Calculated properties

amorphous SiO2 with a surface OH concentration of 4.1 × 10¹⁴ cm⁻², etch step (*O)SiF3 + SF4(g) → *OSF3 + SiF4(g) (SF4 breaking the last Si-O back bond; once the site has reacted with 2 HF), initial d(Si-F) = 1.56, 1.57, 1.57 Å and d(Si-O) = 1.60 Å at the reacting Si, 1.60 Å bond broken, cell area 1.45 nm²; HSE06-D3(BJ)//r2SCAN+rVV10 (remark: not checked against measurements; a better way to the gas may need less; one patch of a glass that a learned potential made; one site of one small amorphous model; the surface is metastable, as it has a lower form); desorption energy of the gaseous product: 0.38 eV
Si(001)-(2×1)-Cl surface, reaction AsH3(g) + Cl* → AsH2* + HCl(g) (exchange with a surface group; the two bonds swap partners) at a surface Ge atom next to Ge, A = 2.36 nm² per surface cell; HSE06-D3(BJ)//r2SCAN+rVV10 (remark: not checked against measurements; includes a rearrangement after desorption); desorption energy of the gaseous product: -0.17 eV
Si(001)-(2×1)-H surface, reaction H* + H* → H2(g) (recombinative desorption; both atoms leave one Si atom) with both atoms from the first of two neighbouring top atoms that aren't dimerised (SiH-H and SiH-H), A = 2.36 nm² per surface cell; HSE06-D3(BJ)//r2SCAN+rVV10 (remark: not checked against measurements; includes a rearrangement after desorption); desorption energy of the gaseous product: -0.09 eV
β-Si3N4(0001) with 6.0 NH2 and 6.0 NH per nm², reaction N-H* + Ir(acac)3 → N-Ir(acac)2* + Hacac (first ligand exchange), 1.50 nm² cell; RPBE//r2SCAN+rVV10 (remark: not checked against measurements); desorption energy of the gaseous product: -0.67 eV
hydroxylated m-HfO2(-111) with 2.3 terminal and 2.3 bridging OH groups per nm², reaction O-H* + GaEt3 → O-GaEt2* + C2H6 (first ligand exchange), A = 1.31 nm² per surface cell; HSE06-D3(BJ)//r2SCAN+rVV10 (remark: not checked against measurements; includes a rearrangement after desorption; other bonds change too); desorption energy of the gaseous product: -0.68 eV